At the DFT (r2SCAN) level, tetragonal VNbBa₂O₆ (No. 139) shows a C* of 46, a lightness L* of 66, an a* (CIE 1976 L*a*b*) of 1, a b* of 46, an integrated solar absorptance A_sol of an optically flat surface of 77 % and a T_vis (daylight, 10 nm thick film) of 54 %.

According to DFT (r2SCAN), ScCoSn (Pnma) has a C* of 1, a lightness L* of 72.8, an a* (CIE 1976 L*a*b*) of 1, a b* of 1, a lowest plasma energy ħω_p over all polarisations of 1.14 eV and a second-largest principal plasma energy ħω_p as a fraction of the largest of 0.86.

At the DFT (r2SCAN) level, RbOs2O6 (Fd-3m) shows a C* of 33, a lightness L* of 59, an a* (CIE 1976 L*a*b*) of 32, a b* of 9, an integrated solar absorptance A_sol of an optically flat surface of 55 % and a T_vis (daylight, 10 nm thick film) of 74 %.

According to DFT (r2SCAN), hexagonal PtMn₃ (No. 194) has a C* of 1, a lightness L* of 78, an a* (CIE 1976 L*a*b*) of 1, a b* of -1, a lowest plasma energy ħω_p over all polarisations of 2.95 eV and a second-largest principal plasma energy ħω_p as a fraction of the largest of 0.73.

At the DFT (r2SCAN) level, ScCoGe (Pnma) shows a C* of 2, a lightness L* of 74, an a* (CIE 1976 L*a*b*) of 1, a b* of 2, a lowest plasma energy ħω_p over all polarisations of 1.14 eV and a second-largest principal plasma energy ħω_p as a fraction of the largest of 0.87.

According to DFT (r2SCAN), Ca5Ir6O18 (Im-3) has a C* of 7, a lightness L* of 52, an a* (CIE 1976 L*a*b*) of 3, a b* of -6, an integrated solar absorptance A_sol of an optically flat surface of 75 % and a T_vis (daylight, 10 nm thick film) of 69 %.

At the DFT (r2SCAN) level, tetragonal Sn₄FeMn (No. 97) shows a C* of 0.0, a lightness L* of 83, an a* (CIE 1976 L*a*b*) of 0.00, a b* of 0.0, a lowest plasma energy ħω_p over all polarisations of 2.69 eV and a second-largest principal plasma energy ħω_p as a fraction of the largest of 0.88.

According to r2SCAN+rVV10, tetragonal TiScAs (No. 129) has a C* of 2, a lightness L* of 72, an a* (CIE 1976 L*a*b*) of 0.00, a b* of 2, a lowest plasma energy ħω_p over all polarisations of 1.80 eV and a second-largest principal plasma energy ħω_p as a fraction of the largest of 0.92.